Calculated properties

When L12 Ni3Si ((111) biaxial strain, ε∥ = +3.6%, ε⊥ = 0) is calculated with DFT (r2SCAN) (remark: doubtful), the near-Fermi-level density of states (DOS, window half-width ≈ 0.2 eV) is 0.459 states/eV per atom.
Measurements on HfSiO4 (hafnon, I41/amd) find a density of 6.97 g/cm³ (calculated from X-ray cell, synthetic). When HfSiO4 (P2) is calculated with DFT-PBEsol, the ρ is 4.844 g cm⁻³, the avg. NN distance rNN is 1.713 Å, the a-axis length is 5.854 Å, the unit cell dimension b is 5.578 Å, the c-axis lattice parameter is 8.676 Å and the β angle of the conventional unit cell is 100.9 degrees.
We ran DFT (LDA) on NaTl-type CdLi (No. 227) (remark: without LO-TO splitting) and found that its top zone-centre optical mode is 350 cm-1.
We ran PET-OMat-S (machine-learned potential) on CdCaSSe (No. 25) and found that its enthalpy of formation is -1.2 eV atom⁻¹.
We ran GW (G0W0 from LDA) on CuSbI4 (No. 10) and found that its calculated Eg is 0.9 eV.
We ran revPBE+D3(BJ) on 4H-ZnS (-1.5% biaxial strain parallel to (0001)) (remark: doubtful) and found that its half-trace of the in-plane stress tensor (compression negative) is -2.538 GPa.
We ran DFT-PBE on Ru3IrO8 (Cmmm) (+2% biaxial strain in the (010) plane) and found that its near-Fermi-level density of states (DOS, window half-width ≈ 0.4 eV) is 0.599 states/eV per atom, its E(ε) − E(0) is 15.79 meV atom⁻¹ and its half-trace of the in-plane stress tensor (compression negative) is 11.70 GPa.
When Na3As (No. 194) (in the Na3Sb lattice) is calculated with CHGNet 0.3.0 (machine-learned potential), the elastic tensor component C11 is 2.69 GPa, the elastic tensor component C12 is 27.49 GPa, the elastic tensor component C13 is 2.28 GPa, the elastic tensor component C33 is 19.30 GPa and the elastic tensor component C44 is 1.94 GPa.
When Ni5CoFe2 (No. 47) (-0.8% biaxial strain parallel to (100)) is calculated with DFT-PBEsol, the longest Fe bond length in the first coordination shell is 2.474 Å and the (100) out-of-plane strain is 0.906 %.
We ran GW (G0W0 from PBE) on GeSiO4 (No. 65) ((100) biaxial strain, ε∥ = +2%, ε⊥ = 0) and found that its calculated minimum direct energy gap is 4.755 eV.
When Sn2GaY2As (No. 38) (-0.8% uniaxial strain parallel to [100]) is calculated with DFT-PBE, the a-axis length is 6.118 Å, the unit cell dimension b is 4.424 Å, the c-axis lattice parameter is 10.70 Å, the ρ is 6.423 g cm⁻³, the avg. NN distance rNN is 2.973 Å and the distance from yttrium to the closest atom in its first coordination shell is 2.932 Å.
When NbTaAsP (No. 44) is calculated with DFT-PBE, the volume per atom is 17 Å^3/atom.